AlAuHfNi (P-3m1), (10-10) surface plane, 11.0 Å thin film by MACE-MPA-0 (machine-learned potential) → surface energy 1.95 J/m2
Pb5Se2Te3 (Immm), (100) surface, 6.7 Å film by GGA-PBEsol (remark: doubtful: the cells may differ in a second way, such as a distortion that only some of them made, so their differences needn't come from the stated change) → electron affinity 4.30 eV